Computed values

A neutral Pt vacancy (site 4 of 5) in NbMoPt14 in P4/mmm (32-atom cell, from the pure elements) was studied in HSE (remark: doubtful: it includes the strain energy of another functional's geometry), where its energy of formation equals 1.5 eV.

Within HSE, a neutral Y vacancy (next to 2 Cu and 5 Pd) in Y4Pd3Cu in Pmm2 (32-atom cell, from the pure elements) (remark: doubtful: it includes the strain energy of another functional's geometry) is found to have an energy of formation of 3.0 eV.